First-principles data

PET-MAD-S 1.6+D3(BJ) (machine-learned potential) run on Te2Se (R3m, #160), at p = 1.5 GPa finished: lowest optical phonon at the zone centre (negative if imaginary) = 84.47 cm⁻¹, mean lattice thermal conductivity at 300 K = 2.872 W/(m K), lattice thermal conductivity across the c axis at 300 K = 3.535 W/(m K), lattice thermal conductivity along the c axis at 300 K = 1.547 W/(m K), mean lattice thermal conductivity at 300 K with a single isotope of each element = 2.896 W/(m K)
HSE06+BSE run on BN (P-6m2, #187), +1.5% axial strain along [0001] at fixed cross-section finished: binding energy of the lowest direct exciton = 0.718 eV, energy of the lowest bright exciton = 5.107 eV, refractive index at 589 nm with excitons = 2.168 [experiment: unstrained BN (hexagonal, P63/mmc): exciton binding energy 130 meV; unstrained BN (zincblende, F-43m): refractive index 2.1]
r²SCAN run on MgZnTe2 (P-4m2, #115), +2.4% axial strain along [001] at fixed cross-section finished: mean distance to the nearest neighbour = 2.719 Å, shortest distance from Te to its first shell of neighbours = 2.690 Å, longest distance from Te to its first shell of neighbours = 2.804 Å
r2SCAN+rVV10 run on Al3GaN2As2 (Amm2) (remark: doubtful: it includes the strain energy of another functional's geometry) finished: energy of formation = -0.63 eV per atom
r²SCAN run on ScNbV2P2 (I4mm, #107) finished: energy of formation = -1.09 eV per atom
r2SCAN+D3(BJ) run on Nb2S5 (C2/c, #15) finished: energy of formation = -0.95 eV per atom
GGA-PBEsol run on Al4PAs3 (Pmm2, #25), -4.5% axial strain along [001] at fixed cross-section finished: calculated band gap = 0.97 eV
PET-MAD-S 1.6 (machine-learned potential) run on Ga4AsSb3 (Amm2, #38) finished: volume = 27.4 Å³ per atom
HSE06 run on TiPtNiZn (I-4m2, #119) finished: energy of formation = -0.72 eV per atom
N12 run on Ni3CuSn2 (P6/mmm, #191) finished: energy of formation = -0.13 eV per atom
TM run on Sr3ZnMg3Si2 (P-62m, #189), in the Sr3ZnAl3Si2 lattice finished: density of states within about 0.2 eV of the Fermi level = 0.717 states/eV per atom
PET-OMat-S (machine-learned potential) run on BaCa2SeO6 (R-3, #148), +2% biaxial strain parallel to (0001), zero out-of-plane strain finished: energy relative to the unstrained cell = 8.337 meV/atom, mean in-plane stress, positive in tension = 4.237 GPa
GGA-PBEsol run on Ba2V2Se2OF2 (I4/mmm), -1.5% uniaxial strain along [100] (remark: not the ground state; doubtful) finished: net moment = 0.03 μB per atom
BLYP run on Na2Al2OSe3 (C2, #5) (remark: doubtful: it includes the strain energy of another functional's geometry) finished: energy of formation = -1.58 eV per atom
PET-OMat-S (machine-learned potential) run on ScLa2Ga3 (P4/mmm, #123) finished: shear modulus (Hill average) = 24.27 GPa, Young's modulus (Hill average) = 63.88 GPa, elastic constant C11 = 66.32 GPa, elastic constant C12 = 53.45 GPa, elastic constant C13 = 48.49 GPa, elastic constant C33 = 91.47 GPa
r²SCAN run on Pd3Cu5 (Cmmm, #65), +2.4% strain applied along the [001] axis finished: lowest optical phonon at the zone centre (negative if imaginary) = 65.00 cm⁻¹
r²SCAN run on ZnSi3 (P-6m2) finished: energy of formation = 0.56 eV per atom
r²SCAN run on KCs4CuO2Se (P4/mmm, #123) finished: calculated smallest direct gap = 1.092 eV
SevenNet-l3i5 (machine-learned potential) run on BaIr2Sn2 (I4/mmm, #139) finished: lowest optical phonon at the zone centre (negative if imaginary) = 14.19 cm⁻¹
r2SCAN+rVV10 run on MoNi2Al3 (P4/mmm) finished: calculated band gap = 0.00 eV
rVV10 run on InAsS3 (Cmc2_1, #36) (remark: without LO-TO splitting) finished: top optical phonon = 318 cm⁻¹
HSE06 run on BaB2SiTe6 (P1, #1) (remark: without LO-TO splitting) finished: top optical phonon = 576 cm⁻¹
r2SCAN+D3(BJ) run on Sr2H3Br (P-3m1, #164) finished: hole mass (harmonic mean over directions) = 0.351 m_e
HSE06 run on LuCu4In (F-43m, #216) finished: density of states within about 0.2 eV of the Fermi level = 0.083 states/eV per atom